When AuIn2 (space group Fm-3m) (-0.5% biaxial strain in the (001) plane) is calculated with LDA, the N(E) within ~0.2 eV of E$_F$ is 0.345 states/eV per atom and the ⟨v$_F$⟩ is 11.29 10⁵ m/s.

When CdCu$_3$O$_8$SiSn (space group R3m) (-1% biaxial strain in the (0001) plane) is calculated with PBEsol, the a is 5.714 Å, the lattice parameter c is 16.52 Å, the crystal density is 6.163 g/cc, the average nearest-neighbor distance is 1.859 Å, the minimum distance from Cu to its nearest neighbors is 1.935 Å and the longest Cu–X distance (X = first-shell neighbor) is 2.279 Å.

We ran r²SCAN on NiAs-type SV and found that its N(E) within ~0.2 eV of E$_F$ is 0.742 states/eV per atom and its ⟨v$_F$⟩ is 3.461 10⁵ m/s.

When MgInAlO4 (space group Imma) is calculated with MACE-MPA-0 (machine-learned potential), the G$_{VRH}$ is 76.07 GPa, the VRH Young's modulus is 196.5 GPa, the Hill-averaged Poisson ratio is 0.292, the longitudinal acoustic velocity (polycrystalline average) is 7.380 km s⁻¹, the speed of sound (shear waves, polycrystal) is 4.001 km s⁻¹ and the θ$_D$^el is 589.1 K.

We ran PET-OMat-S (machine-learned potential) on GeSi$_3$Ti$_4$ (space group Pmmm) and found that its relative energy E$_{rel}$ (reference: Fmmm ordering) is -2.827 meV per atom.

We ran PBE on C$_3$HfTa$_2$ (space group C2/m) (-1.5% uniaxial strain along [010]) and found that its atomic volume is 11.5 Å³ per atom.

When RbAsF6 (space group R-3) is calculated with PET-OMat-S+D3(BJ) (machine-learned potential), the atomic volume is 16.4 Å³ per atom.

When InLi (space group R$\bar{3}$m) is calculated with PBEsol (remark: doubtful), the ⟨v$_F$⟩ is 8.435 10⁵ m/s.

When Ag$_3$BrCl$_2$IRb (space group P4/mmm) is calculated with PET-OMat-S (machine-learned potential), the G$_{VRH}$ is 7.87 GPa, the VRH Young's modulus is 21.09 GPa, the elastic stiffness c11 is 58.28 GPa, the elastic stiffness c12 is 27.72 GPa, the elastic stiffness c13 is 9.86 GPa and the elastic stiffness c33 is 20.70 GPa.

We ran PBE+U on GdAl12Pb16 (space group I-43m) and found that its a is 11.52 Å.

We ran MACE-MPA-0 (machine-learned potential) on Cs2PbSnCl6 (space group P4/mmm) and found that its atomic volume is 36.9 Å³ per atom.

When KLiNa$_2$O$_2$ (space group I4mm) is calculated with r²SCAN, the lowest zone-centre optic mode frequency (negative when imaginary) is 59.51 1/cm.